Computed values

crystal & space group & functional & electronic permittivity by r2SCAN \\
\hline
Rb2NiS2 & Immm & r2SCAN & 5.14 \\
KYCdTe3 & R3m & r2SCAN & 6.25 \\
chalcopyrite LiInTe2 & - & r2SCAN & 6.44 \\
KBi2CuS4 & C2/m & r2SCAN & 8.39 \\
ilmenite-type ZnGeO3 & R-3 & r2SCAN & 3.99 \\
CsSiPTe & C2 & r2SCAN & 6.20 \\
ZrTiSe4 & P2/c & r2SCAN & 15.71 \\
LiVO3 & C2/m & r2SCAN & 4.29 \\